Simulation summary

Experiment gives Ag (Fm-3m) a mean surface energy of 1.14 J/m². SCC-DFTB (tight binding) gives the (111) surface of Ag (Fm-3m) (7.2 Å film) a surface formation energy of 1.11 J m-2.